Simulation summary

## heterostructure of SiO2 on 4H-SiC with (11-20) substrate orientation, C atom (bonded to 3 Si at 1.77 to 1.78 Å; 2.1 Å from the defect's centre; 2.0 Å into the 4H-SiC from the interface) at a Si vacancy (charge -3; spin moment 1 μB; 3.8 Å into the 4H-SiC from the interface) in a stack
PBEsol ΔSCF on HSE06 geometries results
remark: atoms' shifts narrowly missed their lab check; one small model of the interface
C 1s initial-state shift referenced to the same atom without the defect: -2.80 eV
final-state contribution to the C 1s core-level shift relative to the same atom without the defect: -0.12 eV

## uncovered (111) face of aluminum, C atom (in C5H7CuO2; bonded to O and 2 C; one of 2 alike) of the adsorbed product of the step Cu(acac)2 → Cu(acac)* + acac*, 0.91 nm⁻² coverage
r2SCAN ΔSCF on r2SCAN+rVV10 geometries results
remark: not checked against measurements; the product may have lower forms
carbon 1s chemical shift (initial-state part, relative to carbon bonded to 4 H in CH4 vapour, after adding the work function of the surface without adsorbates): 4.01 eV